## cyclo[C(CCH)CHCH(O)CHCHCH]* → cyclo[C(CC)CHCH(O)CHCHCH]* + H* on Mo(111)
harmonic transition-state theory on optB88-vdW//rev-vdW-DF2 results
remark: the same calculation in rev-vdW-DF2 missed its lab check on barriers
log10 of the forward rate constant in s⁻¹ (200 °C): 10.5
log10 of the forward rate constant in s⁻¹ (300 °C): 11.0
log10 of the forward rate constant in s⁻¹ (400 °C): 11.4
log10 of the backward rate constant in s⁻¹ (300 °C, per site at unit coverages): 4.7